Simulation summary

SrMnGa [P4/nmm] / SevenNet-0 (machine-learned potential) (remark: without LO-TO splitting) / ω_max(Γ): 187 cm⁻¹